Simulation summary

formula & symmetry & experimental value & method & result \\
\hline
CdCu$_{2}$Nd$_{2}$ & P4/mbm, no. 127 & - & r²SCAN & energy width ΔE of the hyperbolic window 0.00 eV; absorptive part ε$_{2}$ of the interband dielectric function averaged from 800 to 2500 nm 40 \\
Al$_{2}$Cr$_{3}$CuS$_{8}$ & R3m, no. 160 & - & r²SCAN & B$_{0}$ 98 GPa \\
AgBiCaS$_{3}$ & P2$_{1}$/m, no. 11 & - & r²SCAN & elastic stiffness C44 11.3 GPa; elastic stiffness C55 21.9 GPa; elastic stiffness C66 31.0 GPa; elastic stiffness C15 -6.5 GPa; elastic stiffness C25 -0.2 GPa; elastic stiffness C35 -6.7 GPa \\
C$_{10}$H$_{14}$N$_{4}$S$_{2}$ & P2$_{1}$/c, no. 14 & - & HSE06 & calculated direct band gap 4.45 eV; calculated band gap including spin-orbit coupling 4.27 eV \\
Sr6CrN5 & P63/mcm & - & r²SCAN shifted to the HSE06 gap & long-wavelength index of refraction 2.40; electronic dielectric constant 5.75; index of refraction at 589 nm 2.97; double refraction at long wavelengths 0.165; birefringence at 589 nm 1.787; direct-transition absorption onset at α = 1 × 10⁴ cm⁻¹ 1.49 eV \\
LiScSiO4 & Pnma & - & r²SCAN & E above hull 0.0 meV atom⁻¹; energy of cohesion 6.32 eV per atom; mass per unit volume 3.20 g/cc \\
D8m Si$_{3}$V$_{5}$ & - & - & r²SCAN & average volume of vanadium atoms by Bader partitioning 10.9 Å^3; average volume of silicon atoms by Bader partitioning 16.5 Å^3 \\
TiFeCoNi & Pmmm & - & r²SCAN & unscreened plasma frequency 4.18 eV; root-mean-square Fermi velocity 3.91 ×10⁵ m/s; product of resistivity and mean free path 12.3 ×10⁻¹⁶ Ω m²; smallest intraband plasma frequency 4.00 eV; largest principal value of ω$_{p}$ 4.35 eV; resistivity scaling figure of merit ρλ for the best axis 11.1 ×10⁻¹⁶ Ω m² \\
C$_{5}$H$_{8}$NO$_{3}$PS & P2$_{1}$/c, no. 14 & - & r²SCAN+rVV10 & average partial charge on carbon by Bader partitioning 0.19 e; average partial charge on hydrogen by Bader partitioning 0.32 e; average partial charge on phosphorus by Bader partitioning 3.40 e; average partial charge on oxygen by Bader partitioning -1.48 e; average partial charge on nitrogen by Bader partitioning -1.39 e; average partial charge on sulfur by Bader partitioning -1.07 e \\
Li3Pb2PaSe6 & C2/m & - & r²SCAN+rVV10 shifted to the HSE06 gap & calculated optical absorption onset relative to E$_{g}$ 0.57 eV; direct-transition absorption onset at α = 10 × 10⁴ cm⁻¹ 2.95 eV; coefficient of direct absorption for 589 nm light 0.00 per μm; ideal solar conversion efficiency of a 0.5 micron thick PV cell without phonon-assisted absorption 10.0 % \\
Ag5Au4 & I4/mmm & - & r²SCAN & shear elastic modulus 27.6 GPa; E-modulus 77.1 GPa; Poisson's ratio σ 0.40; mass per unit volume 14.1 g/cc; B 125 GPa; elastic anisotropy (universal index) 1.1 \\
Zr6NS & R32 & - & r²SCAN & ε″ (interband, 0.5 eV) 54; ε″ (interband, 0.75 eV) 43; ε″ (interband, 1 eV) 35; ε″ (interband, 1.25 eV) 28; ε″ (interband, 1.5 eV) 25; ε″ (interband, 2 eV) 19 \\
K4U3S10 & I4mm & - & r²SCAN+rVV10 & average volume of potassium atoms by Bader partitioning 22.8 Å^3; average volume of uranium atoms by Bader partitioning 17.8 Å^3; average volume of sulfur atoms by Bader partitioning 33.4 Å^3 \\
Rh3Sn2Sb2 & P21/c & - & r²SCAN & electric field gradient V$_{zz}$ at Sn 18.0 ×10²¹ V/m²; η of the EFG at Sn 0.46; electric field gradient V$_{zz}$ at Sb 28.0 ×10²¹ V/m²; η of the EFG at Sb 0.30; absolute value of the nuclear quadrupole coupling constant of antimony 368 MHz; highest ν$_{NQR}$(Sb) 108 MHz \\
Cr3O4 & I41/amd & - & r²SCAN + spin-orbit coupling & magneto-crystalline anisotropy energy density K$_{MCA}$ 0.86 MJ/m³; E$_{MCA}$ 0.13 meV per magnetic atom \\
C16H18Cu4I4N6 & P-1 & - & r²SCAN+rVV10 shifted to the HSE06 gap & calculated optical absorption onset relative to E$_{g}$ 0.03 eV; direct-transition absorption onset at α = 10 × 10⁴ cm⁻¹ 2.47 eV; coefficient of direct absorption for 589 nm light 0.82 per μm; ideal solar conversion efficiency of a 0.5 micron thick PV cell without phonon-assisted absorption 22.9 % \\
AgAlBa$_{2}$Zn$_{6}$ & C2/m, no. 12 & - & r²SCAN & average volume of barium atoms by Bader partitioning 29.6 Å^3; average volume of silver atoms by Bader partitioning 25.2 Å^3; average volume of zinc atoms by Bader partitioning 21.7 Å^3; average volume of aluminum atoms by Bader partitioning 17.2 Å^3 \\
C10H13Br2N & Fdd2 & - & r²SCAN+rVV10 & hole eff. mass (a direction) 3.1 m_e; hole effective mass along the c axis 4.0 m_e; effective hole mass parallel to b 4.7 m_e \\
Ca$_{3}$InN$_{3}$ & P6$_{3}$/m, no. 176 & - & r²SCAN & absolute value of the nuclear quadrupole coupling constant of indium 615 MHz; highest ν$_{NQR}$(In) 102 MHz; electric field gradient V$_{zz}$ at N 4.63 ×10²¹ V/m²; η of the EFG at N 0.01; absolute value of the nuclear quadrupole coupling constant of nitrogen 2.29 MHz; highest ν$_{NQR}$(N) 1.72 MHz \\
C$_{8}$H$_{5}$F$_{3}$O$_{2}$ & P2$_{1}$/c, no. 14 & - & r²SCAN+rVV10 & average volume of carbon atoms by Bader partitioning 9.0 Å^3; average volume of hydrogen atoms by Bader partitioning 5.2 Å^3; average volume of oxygen atoms by Bader partitioning 15.2 Å^3; average volume of fluorine atoms by Bader partitioning 14.7 Å^3 \\
epsilon-Cu$_{3}$Sn & Pmmn, no. 59 & - & r²SCAN & unscreened plasma frequency 7.42 eV; root-mean-square Fermi velocity 10.9 ×10⁵ m/s; product of resistivity and mean free path 9.94 ×10⁻¹⁶ Ω m²; smallest intraband plasma frequency 7.20 eV; largest principal value of ω$_{p}$ 7.66 eV; resistivity scaling figure of merit ρλ for the best axis 9.50 ×10⁻¹⁶ Ω m² \\
ε-FeHO$_{2}$ & Pmn2$_{1}$, no. 31 & - & r²SCAN+U shifted to the HSE06 gap & direct-transition absorption onset at α = 1 × 10⁴ cm⁻¹ 3.54 eV; calculated optical absorption onset relative to E$_{g}$ 0.31 eV; direct-transition absorption onset at α = 10 × 10⁴ cm⁻¹ 3.82 eV; coefficient of direct absorption for 589 nm light 0.00 per μm; ideal solar conversion efficiency of a 0.5 micron thick PV cell without phonon-assisted absorption 1.2 % \\
Cu4CdZnSn2S8 & P-42m & - & r²SCAN & average partial charge on copper by Bader partitioning 0.54 e; average partial charge on cadmium by Bader partitioning 0.91 e; average partial charge on zinc by Bader partitioning 0.95 e; average partial charge on tin by Bader partitioning 1.52 e; average partial charge on sulfur by Bader partitioning -0.88 e \\
Fe$_{5}$O$_{12}$Y$_{3}$ & Ia$\bar{3}$d, no. 230 & bulk modulus = 163.97 GPa (garnet, cubic, 293 K, adiabatic, from single-crystal elastic constants, ultrasonic pulse) & r²SCAN+U & pressure derivative of the band gap -7.0 meV/GPa; calculated volumetric deformation potential of the energy gap 1.15 eV; calculated hydrostatic deformation potential of the lowest direct gap (dE/d ln V) 1.88 eV; slope of ln(magnetic moment) vs. ln(volume) 0.10; B 165 GPa \\